Computed values

According to MACE-MPA-0 (machine-learned potential), Hg$_3$CdMgO$_5$ (Cm) has a volume of 14.1 Å³/atom.

According to r2SCAN+D3(BJ), TaZrHf$_2$Se$_8$ (Pm) has a volume of 24.3 Å³/atom.

According to GGA-PBEsol, Pd$_5$PtP (P4/mmm) has a volume of 14.7 Å³/atom.

At the BEEF-vdW level, Cu$_3$Pt$_2$Ag$_3$ (C2/m) shows a volume of 15.7 Å³/atom.